4H-SiC, niobium at the carbon position ($\mathrm{Nb_{C}}$), 4H lattice with 1·10²⁰ cm⁻³ Nb_C(k) centers, off-site geometry, +2 charge state, 1 unpaired electron each, ignoring phonon scattering by electrons and holes, average over x, y and z by r2SCAN + T-matrix and Boltzmann transport (remark: this method missed its lab check on dopants that give free carriers; the defect's scattering is probably a little low; leaves out scattering by the defect's spin or reorientation) -> reduction of the lattice thermal conductivity at 300 K 69 %, added thermal resistivity at 300 K 5.1 m K/kW